| compound | symmetry | case | theory | remark | result |
|---|---|---|---|---|---|
| P2 Sc3 | No. 62 | As_P defect (8-fold site), 12.5% As | MS-PBEl | - | electronic density of states near the Fermi level (within about 0.4 eV) 0.676 states/eV per atom |
| Co2 Ni3 Pt2 | No. 2 | - | DFT-HSE06 | - | computed energy gap 0.00 eV |
| Nb9 Ta1 Zr1 | No. 8 | - | DFT-r2SCAN | - | electronic density of states near the Fermi level (within about 0.4 eV) 1.383 states/eV per atom; Ta₂Nb₉–Zr₂Nb₉ mixing energy (C2/m endmembers as reference) 8.509 meV per atom |
| Zr4CuSe4S4 | I-4m2 | P substituting for S, 1 in 8 | DFT-PBEsol | - | electronic density of states near the Fermi level (within about 0.4 eV) 0.229 states/eV per atom |
| NaYP2S6 | P-1 | neutral S vacancy (site 1 of 6), 40-atom cell, from the pure elements | SG4 | doubtful: it includes the strain energy of another functional's geometry | formation energy E_f 1.43 eV |
| Ti3Rh2Pt2 | C2/m | Al substituting for Pt, 1 in 8 | DFT-r2SCAN | - | a-axis lattice constant 8.426 Å; length of lattice vector b 3.935 Å; lattice constant c 6.558 Å; mean distance between the dopant and its 12 nearest neighbours 2.786 Å; ΔV/V (per-atom volumes) 0.187 % |
| Ir1 Pt4 Sc5 | No. 123 | - | PET-OMat-S (machine-learned potential) | doubtful: the cell is unstable against strain in DFT | Hill shear modulus 40.52 GPa; Young's modulus E in the Hill approximation 110.7 GPa; C11 165.8 GPa; C12 122.2 GPa; C13 122.6 GPa; C33 175.0 GPa |
| Cl6 Cs2 Hg1 Pd1(100) surface | No. 139 | 11.1 Å film | optB88-vdW | - | CBM depth below vacuum 4.85 eV |
| ZrTa2 | P63/mmc | (10-10) surface, 4.8 Å film | DFT-HSE06 | doubtful: it includes the strain energy of another functional's geometry | surface energy σ 2.03 J/m² |
| HfVSe4 | P21/m | sheet, 1 layer | r²SCAN+D3(BJ) | - | electronic density of states near the Fermi level (within about 0.2 eV) 0.330 states/eV per atom; spin polarisation near the Fermi level 68.55 %; maximum local spin moment 1.369 Bohr magnetons |
| MgSnN2 | Pna21 | - | DFT-r2SCAN | - | a-axis lattice constant 5.913 Å; length of lattice vector b 6.878 Å; lattice constant c 5.477 Å |
| Al3 Pt2 | No. 164 | - | GAM | - | atomic volume 16.4 Å³/atom |
| Ga6 S1 Se5 | - | 2D sheet | DFT-PBEsol | doubtful | CBM depth below vacuum 3.80 eV |
| ScSi2TaO8 | I-4 | neutral O vacancy (site 2 of 2), 24-atom cell | DFT-PBEsol | - | computed widest band gap in the vicinity of the Fermi level 1.807 eV; computed HOMO-LUMO gap 1.807 eV |
| In2AsSb | P1 | neutral Sb vacancy (site 1 of 2), 32-atom cell | WC | doubtful | total spin moment ms of the cell 0.495 Bohr magnetons; maximum local spin moment 0.133 Bohr magnetons |
| Cu1 Fe1 Nb3 | No. 69 | - | DFT-r2SCAN | - | electronic density of states near the Fermi level (within about 0.4 eV) 1.039 states/eV per atom |
| Cu1 O14 S2 Sc2 Te2 | No. 2 | - | DFT-r2SCAN | - | E_form -1.97 eV atom⁻¹ |
| Ru2 Si1 V1 | No. 123 | Cr_V defect, 1 in 8 | HISS | - | spin polarisation near the Fermi level 93.22 %; maximum local spin moment 3.345 Bohr magnetons |
| Al8 Mo1 Pt4 Ta1 Ti2 | No. 42 | - | LAK | - | electronic density of states near the Fermi level (within about 0.4 eV) 0.611 states/eV per atom |
| Ir1 Ni2 Sc4 | No. 166 | - | DFT-r2SCAN | - | atomic volume 17.8 Å³/atom |
| WNiP | P31m | S substituting for P (3-fold site), 1 in 9 | DFT-PBEsol | - | energy of substitution 1.69 eV |
| Rh1 S1 Sb1(001) surface | No. 198 | 12.0 Å film | DFT (LDA) | - | valence band maximum below the vacuum level 5.09 eV |
| Al1 Ba2 P1 Si1(010) surface | No. 11 | 13.0 Å film | HSE12 | - | computed energy gap 0.87 eV |
| N5 Ta3 V2 | No. 187 | Va_N⁰ defect (site 3 of 3), 40-atom cell | DFT-PBEsol | - | electronic density of states near the Fermi level (within about 0.4 eV) 0.204 states/eV per atom |
| B2 Mo1 Ni1 | No. 11 | Va_Ni⁰ defect, 32-atom cell | DFT-r2SCAN | - | electronic density of states near the Fermi level (within about 0.4 eV) 0.296 states/eV per atom |
| Zr3NO | R-3 | neutral Zr interstitial, 30-atom cell, from the pure elements | DFT-HSE06 | doubtful: it includes the strain energy of another functional's geometry | formation energy E_f 5.26 eV |
| Pt12GaSn3 | P4/mmm | neutral Sn vacancy (site 2 of 2), 32-atom cell, from the pure elements | DFT-r2SCAN | - | formation energy E_f 2.65 eV |
| Sc3Cu2Al7 | C2/m | Sn substituting for Al (6-fold site), 1 in 21 | DFT-r2SCAN | - | energy of substitution 0.76 eV |
| Gd2BiO2 | I4/mmm | (100) surface, 7.7 Å film | DFT-PBEsol | - | maximum local spin moment 6.828 Bohr magnetons |
| Ba1 Ca1 Ge1 S4 | No. 11 | Cl_S defect (site 1 of 3), 1 in 16 | DFT (LDA) | doubtful | computed widest band gap in the vicinity of the Fermi level 1.067 eV |
| Ca1 F4 H2(010) surface | No. 70 | 5.0 Å film | DFT (LDA) | - | CBM depth below vacuum 2.02 eV |
| ScAl3As4S16 | I-4 | - | r²SCAN+D3(BJ)-ATM | - | mean high-frequency relative permittivity 5.232; directionally averaged long-wavelength refractive index 2.287 |